Computed values

At the r2SCAN+rVV10 level, R-stacked bilayer H-MoTe2 along the AbA BcB → AbA CaC sliding path (biaxially strained by -1%, stacking written from the bottom layer up, anion sites capitalized) (remark: not checked against measurements) shows an a (fixed at the monolayer value for the given strain) of 3.501 angstrom, a change in the electrostatic potential step (top vacuum minus bottom vacuum) of 93.7 mV, a switchable 2D polarisation (half the magnitude of the change in vertical dipole per unit area) of 0.415 pC/m, an interlayer cohesive energy of 21.25 meV Å⁻², an activation energy for interlayer sliding of 17.41 meV per unit cell and an areal sliding energy barrier of 1.640 meV Å⁻².
At the r2SCAN+rVV10 level, the AbA CaC AbA configuration of a MoS2/WS2/MoS2 heterostack (bottom → top) (stacking written from the bottom layer up, anion sites capitalized, lattice mismatch fully accommodated by strain) (remark: not checked against measurements) shows a lattice constant of 3.172 angstrom, an equibiaxial strain in the MoS2 layer of 0.02 %, an equibiaxial strain in the WS2 layer of -0.04 %, a per-interface interlayer cohesive energy of 21.93 meV Å⁻², a ΔV (top vacuum − bottom vacuum) of 0.0 mV and a vertical electric polarisation P_2D (upwards taken as positive) of 0.000 pC/m.
According to rev-vdW-DF2, a 3-layer stack of α-In2Se3 (fourfold side down) in AbBcA BaAcB AbBcA stacking (stacking listed bottom to top, anions in uppercase) (remark: not checked against measurements) has a fixed lattice constant (a = a_monolayer) of 4.057 angstrom.
According to DFT-PBEsol, a CuInP2S6-type monolayer of CuInP2S6 (at +4% biaxial strain, relaxed from a polar start, dipole pointing up) (remark: not checked against measurements) has a lattice constant of 6.290 angstrom, a separation of the two outermost atomic planes of 3.32 angstrom, a vertical electric polarisation P_2D (upwards taken as positive) of 4.030 pC/m, a voltage of the top-side vacuum with respect to the bottom-side vacuum of 0.455 V and a mean in-plane 2D stress (positive if tensile) of 2.79 N/m.
At the DFT (LDA) level, an 8-layer stack of BN in Ab Bc Ca Ab Bc Ca Ab Bc stacking (sites lettered from the bottom, anions in capitals) (remark: not checked against measurements) shows a fixed lattice constant (a = a_monolayer) of 2.489 angstrom, a ΔV (top vacuum − bottom vacuum) of 1037.0 mV and a vertical electric polarisation P_2D (upwards taken as positive) of 9.182 pC/m.
According to DFT (LDA), a WSe2/MoSe2/WSe2 van der Waals heterostructure with the stacking sequence AbA/BcB/AbA (stacking written from the bottom layer up, anion sites capitalized, lattice mismatch fully accommodated by strain) (remark: not checked against measurements) has a lattice constant of 3.250 angstrom, a ΔV (top vacuum − bottom vacuum) of 0.0 mV and a vertical electric polarisation P_2D (upwards taken as positive) of 0.000 pC/m.
According to DFT (LDA), a bilayer of α-In2Se3-type In2S3 (fourfold side down) sliding from AbBcA BcCaB to AbBcA CaAbC stacking (sites lettered from the bottom, anions in capitals) (remark: not checked against measurements; a layer's own planes slip at some shifts, so it may keep its form only by symmetry) has a fixed lattice constant (a = a_monolayer) of 3.824 angstrom.
According to optB86b-vdW, a bilayer of H-MoSTe (S-Mo-Te from the bottom) on WSe2 sliding from AbA BaB to AbA CbC stacking (stacking written from the bottom layer up, anion sites capitalized, lattice mismatch fully accommodated by strain) (remark: not checked against measurements) has a lattice constant of 3.317 angstrom, a change in the electrostatic potential step (top vacuum minus bottom vacuum) of -49.6 mV and a switchable 2D polarisation (half the magnitude of the change in vertical dipole per unit area) of 0.220 pC/m.